[HSE06] Mn5Si3-type Y5Si3: density of states within about 0.4 eV of the Fermi level = 0.429 states/eV per atom
[OFR2] K2NbCl6 in P-3m1, (0001) surface, 11.3 Å film: density of states within about 0.2 eV of the Fermi level = 1.164 states/eV per atom
[r²SCAN+D3(BJ)] monoclinic Cu2Ti3O8 in C2/m, neutral vacant titanium site (site 2 of 2), 26-atom supercell, elemental reference states (remark: not the ground state; doubtful: it includes the strain energy of another functional's geometry): defect formation energy = 13.8 eV
[r²SCAN] rhombohedral KNbO3 in R3m, Pb substituting for K, 1 in 7: substitution energy = 2.4 eV